DFT results

compound, space group, functional, remark, formation energy [eV per atom]
VFeGaC, #164, DFT-LDA, -, -0.38
Ni5Cu4Ge2Sb, P3m1, HSE, doubtful: it includes the strain energy of another functional's geometry, -0.10
Co2CuAl4, R-3m, GAM, doubtful: it relaxed to a cell whose proportions differ from the given one's by over 8%, -0.20
CrGe2F6, P-1, r²SCAN+rVV10, doubtful: it includes the strain energy of another functional's geometry, -2.36